When W–O bond cleavage in WO2(OH)-OWO2OH (a cluster model of WO3) by H3PO4 in aqueous solution (4 additional explicit water molecules, 1 M etchant, pathway in which the metal first binds the incoming group) is calculated with ωB97M-V/C-PCM//B3LYP-D4 (remark: this method missed its lab check; includes the metal's uptake of water; the metal may hold too few waters; forms with a further bridge, which can be much lower, were left out), the ΔG of the reactant complex vs. separated reactants (25 °C) is -99.3 kJ/mol, the free energy of intermediate 1 (bond not yet cleaved, new ligand other than water bound to the metal) at 25 °C with respect to the separated reactants is -39.5 kJ/mol, the ΔG‡(TS2, H transfer) measured from the separated reactants at 25 °C is -14.3 kJ/mol, the free energy of intermediate 2, with the bond unbroken and a new non-aqua ligand on the metal centre, relative to the isolated reactants at 25 °C is -81.6 kJ/mol, the ΔG(separated reactants → H-transfer TS3) at 25 °C is -32.7 kJ/mol and the third-intermediate free energy relative to infinitely separated reactants (non-water ligand added to the metal, bond still intact, T = 25 °C) is -72.9 kJ/mol.
We ran ωB97M-V/SMD//B3LYP-D4 on the aqueous cleavage of the Si-O bond of Si(C(CH3)3)(CH3)2-OSiH3 (a cluster model of a silylated oxide or low-k film) by OH⁻ (microsolvated by 3 extra waters, 1 mol/L etchant, associative route) (remark: this method missed its lab check) and found that its ΔG of the reactant complex vs. separated reactants (25 °C) is 32.2 kJ/mol, its ΔG‡(TS1) vs. separated reactants (Si–O formation, 25 °C) is 86.0 kJ/mol, its ΔG(separated reactants → intermediate adduct) at 25 °C is 78.2 kJ/mol, its ΔG(isolated reactants → transition state 2) for cleavage of the Si–O bond at 25 °C is 86.5 kJ/mol and its ΔG of the product complex vs. separated reactants (25 °C) is 4.6 kJ/mol.
When the H3O⁺-assisted cleavage of the Si–N bond of Si(NH2)3-N(SiH3)2 (a Si3N4 model cluster) by H3PO4 in water (with 3 extra water molecules treated explicitly, 1 mol L⁻¹ preassembled etchant, via an associative pathway) is calculated with LC-ωPBE-D3(BJ)/SMD//B3LYP-D4 (remark: this method missed its lab check), the ΔG of the reactant complex vs. separated reactants (25 °C) is -33.0 kJ/mol, the ΔG‡(TS1) vs. separated reactants (Si–O formation, 25 °C) is -17.3 kJ/mol, the Gibbs free energy of the second intermediate (adduct) relative to the separated reactants at 25 °C is -82.2 kJ/mol and the free energy of the Si–O bond-forming transition state TS3 relative to the isolated reactants at 25 °C is -75.5 kJ/mol.
We ran r2SCAN-D4/SMD//B3LYP-D4 on the aqueous Si(OH)2F-GeH3 + F⁻ reaction (Si–Ge cleavage, SiGe cluster model) (microsolvated by 3 extra waters, 1 mol/L etchant, associative route) (remark: this method missed its lab check) and found that its ΔG of the reactant complex vs. separated reactants (25 °C) is 0.4 kJ/mol, its ΔG‡(TS1) vs. separated reactants (Si–F formation, 25 °C) is 18.8 kJ/mol, its G(first intermediate, adduct) − G(separated reactants) at 25 °C is 0.4 kJ/mol, its ΔG(isolated reactants → transition state 2) for cleavage of the Si–Ge bond at 25 °C is 27.8 kJ/mol, its free energy of intermediate 2, with the bond cleaved and a new group on the centre, relative to the isolated reactants at 25 °C is -4.2 kJ/mol and its ΔG(separated reactants → H-transfer TS3) at 25 °C is -7.3 kJ/mol.